DFT results

Crystal	System	Theory	Remark	Change in specific resistance relative to the clean grain boundary [fΩ m²]	Specific resistance [fΩ m²]	Mean reflection coefficient for electrons [%]	Landauer G/A [×10¹⁵ S/m²]
O in fcc Ir (at the Σ3 (111)[1-10] coherent twin STGB)	substituting for Ir, 5.21 solute atoms per nm²	LAK + Landauer transport	the same calculation in r2SCAN missed its lab check on pure metals' clean boundaries; may not be converged	0.679	0.779	59.1	0.7585